DFT results

adsorbate-free Si(100) with buckled Si-Si dimers in a p(2×2) arrangement, surface Si atom (bonded to 3 Si, and to Cl of the adsorbate; 0.3 Å below the adsorbate-free surface's top heavy atom) beside reacted HCl (split into Cl (on Si) and H (on Si)), adsorbed at a surface density of 0.85 × 10¹⁴ per cm²; r2SCAN+rVV10 (remark: other products may be lower); shortest Si-Si bond distance 2.36 Å; upper end of the Si–Si bond-length range 2.41 Å; r(Si_surf–Cl_ads) 2.08 Å
bare C54-TiSi2(001), surface Si atom (bonded to 2 Si and 4 Ti, and to S of the adsorbate; 0.1 Å above the adsorbate-free surface's top heavy atom) beside reacted H2S (split into SH (on Si and Ti) and H (on Si and Ti)), coverage 0.64 per nm²; r2SCAN+rVV10 (remark: the thin slab distorts; the surface is metastable, as it has a lower form; other products may be lower); shortest Si-Si bond distance 2.54 Å; upper end of the Si–Si bond-length range 2.55 Å; min. Si-Ti bond distance 2.61 Å; Si-Ti bond length (max) 2.95 Å; r(Si_surf–S_ads) 2.34 Å